- low-density a-InGaZnO4 model with ρ = 5.53 g·cm⁻³, Zn atom (bonded to 4 O; 3.97 Å from the defect) at an O vacancy (charge 0; the missing O was bonded to 1 In, 2 Ga and 1 Zn; nearest metals Zn at 1.5 Å, Ga at 1.7 Å, Ga at 2.3 Å, In at 2.4 Å and Ga at 3.7 Å): r²SCAN (remark: not checked against measurements; a learned potential made the glass; with the core hole its sign may differ) initial-state Zn 1s core-level binding energy shift relative to the Zn average in the defect-free film -0.62 eV, defect-induced initial-state shift in the Zn 1s binding energy of the same atom 0.01 eV